## Q³ α-cristobalite SiO2(101) surface (4.9 SiOH nm⁻²), band of the Si-O stretch of OH bonded to Si (mixed with the motion of the slab's own bonds; 3 modes per cell) at the reacting site after the step Ga-O-H* + HfCl4 → Ga-O-HfCl3* + HCl (earlier: GaMe3 binds at O-H and loses Me as CH4, then H2O replaces the grafted group's Me with OH, releasing CH4 (twice)), 1.6 nm² surface cell
rev-vdW-DF2 results
remark: not checked against measurements; the product may have lower forms
absolute IR intensity A per cell (E-field perpendicular to the surface): 92 km/mol